{"formula": "clean (110) surface of RuAl", "case": "C atom (bonded to H, N and 2 C; one of 2 alike) of intact adsorbed SiH3(NiPr2), adsorbed at an areal density of 1.00/nm²", "xc": "r²SCAN ΔSCF on r²SCAN+rVV10 geometries", "remark": "not checked against measurements; at best metastable, as a reacted form is lower", "core-level C 1s binding-energy shift (relative to C bonded to H, N and 2 C in gaseous SiH3(NiPr2), after adding the adsorbate-free surface's work function) [eV]": -0.77, "initial-state part of the C 1s shift (relative to C bonded to H, N and 2 C in gaseous SiH3(NiPr2), after adding the adsorbate-free surface's work function) [eV]": 0.99, "final-state (screening) part of the C 1s shift (relative to C bonded to H, N and 2 C in gaseous SiH3(NiPr2), after adding the adsorbate-free surface's work function) [eV]": -1.76}
{"formula": "α-cristobalite SiO2 (101) with a trimethylsiloxy grafting density of 2.4 nm⁻² and a surface OH density of 2.4 nm⁻²", "case": "C atom (in C6H10; bonded to 2 H and 2 C; one of 2 alike) of reacted 3-hexyne (turned into C7H13 (with CH3 from the slab, on Si)), adsorbed at an areal density of 0.61/nm²", "xc": "r²SCAN ΔSCF on r²SCAN+rVV10 geometries", "remark": "not checked against measurements; one of several forms of this termination; other products may be lower", "core-level C 1s binding-energy shift (relative to C bonded to 2 H and 2 C in gaseous hexyne) [eV]": -2.12, "initial-state part of the C 1s shift (relative to C bonded to 2 H and 2 C in gaseous hexyne) [eV]": -0.98, "final-state (screening) part of the C 1s shift (relative to C bonded to 2 H and 2 C in gaseous hexyne) [eV]": -1.14}